Simulation summary

With PBE+D4, we obtain for aluminum phosphate tridymite [P6_3mc, no. 186] (+2.4% (0001) biaxial strain) (remark: doubtful) a harmonic mean of the directional hole effective masses of 1.740 m_0.

With DFT (LDA), we obtain for PbMg4Se5 [Imm2, no. 44] (constrained to the PbCd4Se5 lattice) (remark: doubtful) a harmonic mean of the directional hole effective masses of 3.545 m_0.

Calculations on Ba3BAsO3 [P6_3/mmc, no. 194] with r2SCAN+D3(BJ)-ATM (remark: doubtful) yield a harmonic mean of the directional hole effective masses of 0.755 m_0.

With vdW-DF-cx, we obtain for SrBaTi2O6 [Amm2] (remark: doubtful) a harmonic mean of the directional hole effective masses of 1.162 m_0.

Calculations on strontium titanate (SrTiO3) [P6_3/mmc, no. 194] (+3.6% (0001) biaxial strain, out-of-plane dimension fixed) with r2SCAN+D3(BJ) yield a harmonic mean of the directional hole effective masses of 1.597 m_0, an E_strained − E_unstrained of 35.31 meV/atom and a mean in-plane normal stress in the tension-positive convention of 11.92 GPa.

Calculations on Be2Cd2Se3Te [Pmm2, no. 25] with DFT (PBE) (remark: doubtful) yield a harmonic mean of the directional hole effective masses of 0.519 m_0.

With DFT (PBEsol), we obtain for NaZnBO3 [C2/c] a harmonic mean of the directional hole effective masses of 1.379 m_0.

Calculations on Cu2GaAlO4 [P-3m1, no. 164] with DFT (PBEsol) (remark: doubtful) yield a harmonic mean of the directional hole effective masses of 7.321 m_0.

With WC, we obtain for Zn5SSe4 [I-4m2, no. 119] a harmonic mean of the directional hole effective masses of 0.251 m_0.

Calculations on forsterite (magnesium orthosilicate) [Pnma, no. 62] with DFT (PBE) yield a harmonic mean of the directional hole effective masses of 2.210 m_0.

Calculations on lead zirconate (PbZrO3) [P4mm, no. 99] (+1% (001) biaxial strain) with DFT (PBEsol) yield a harmonic mean of the directional hole effective masses of 0.584 m_0, an E_strained − E_unstrained of 1.802 meV/atom and a mean in-plane normal stress in the tension-positive convention of 2.227 GPa.

With DFT (PBEsol), we obtain for B1 lithium fluoride (uniaxial strain ∥ [001]: +0.8%) (remark: doubtful) a harmonic mean of the directional hole effective masses of 2.586 m_0.

Calculations on Sc2Al3B3N8 [Pm] (at 8 GPa) with DFT (PBEsol) yield a harmonic mean of the directional hole effective masses of 1.308 m_0.

Calculations on Zn5S4Te [I-4m2, no. 119] with vdW-DF-cx yield a harmonic mean of the directional hole effective masses of 0.454 m_0.

With DFT (LDA), we obtain for Cs3YBr6 [Fm-3m, no. 225] (remark: doubtful) a harmonic mean of the directional hole effective masses of 2.086 m_0.

With DFT (PBE), we obtain for Y3Sc2GaN6 [P3m1, no. 156] a harmonic mean of the directional hole effective masses of 0.571 m_0.

Calculations on YGaSc2Al2N6 [C2, no. 5] with DFT (PBE) yield a harmonic mean of the directional hole effective masses of 0.649 m_0.

With PBE+U, we obtain for BaSrZr2O6 [Pmm2] (remark: doubtful) a harmonic mean of the directional hole effective masses of 1.389 m_0.

With vdW-DF-C09, we obtain for InBN2 [Amm2, no. 38] a harmonic mean of the directional hole effective masses of 1.264 m_0.

Calculations on Pb2MgMoO6 [Fm-3m, no. 225] with revPBE+U (remark: doubtful) yield a harmonic mean of the directional hole effective masses of 0.782 m_0.

Calculations on GeTiO4 [P312, no. 149] with AM05 (remark: doubtful) yield a harmonic mean of the directional hole effective masses of 2.422 m_0.

Calculations on HfTiSi2O8 [Pmmm] with DFT (PBEsol) yield a harmonic mean of the directional hole effective masses of 1.992 m_0.

With DFT (PBE), we obtain for silica (SiO2) [Ima2, no. 46] (+0.8% (001) biaxial strain) (remark: doubtful) a harmonic mean of the directional hole effective masses of 3.913 m_0.

With DFT (PBEsol), we obtain for Mg2GeSiO6 [Cc] (+3% shear strain between [100] and [010]) (remark: doubtful) a harmonic mean of the directional hole effective masses of 3.723 m_0.

With DFT (PBE), we obtain for Cu3NbSe2S2 [Cmm2, no. 35] (-0.5% (001) biaxial strain) a harmonic mean of the directional hole effective masses of 0.679 m_0, an E_strained − E_unstrained of 0.410 meV/atom and a mean in-plane normal stress in the tension-positive convention of -0.464 GPa.

Calculations on a sheet of Sn3S4Se2 with DFT (PBE) yield a harmonic mean of the directional hole effective masses of 0.481 m_0.

With r2SCAN+D3(BJ), we obtain for MgSn5O6 [Pm] a harmonic mean of the directional hole effective masses of 0.822 m_0.

Calculations on HfZr2SiO8 [Pm] with rSCAN yield a harmonic mean of the directional hole effective masses of 2.139 m_0.

With DFT (PBEsol), we obtain for lanthanum copper oxysulfide (LaCuOS) [P4/nmm, no. 129] a harmonic mean of the directional hole effective masses of 0.721 m_0.

Calculations on Ge5Si9 [R3m] (+1.5% uniaxial strain along [0001]) with GFN1-xTB (tight binding) yield a harmonic mean of the directional hole effective masses of 0.227 m_0, an E_strained − E_unstrained of 2.022 meV/atom and a uniaxial tensile stress (negative in compression) of 1.891 GPa.

With vdW-DF-cx, we obtain for Ba2SrZr3O9 [Amm2, no. 38] (remark: doubtful) a harmonic mean of the directional hole effective masses of 1.244 m_0.

Calculations on KLi2AuO2 [I4mm, no. 107] with DFT (PBEsol) (remark: doubtful) yield a harmonic mean of the directional hole effective masses of 1.919 m_0.